Computed values

BaBiSbO₆ in P312, (21̄1̄2) surface | r2SCAN | surface energy 0.85 J/m2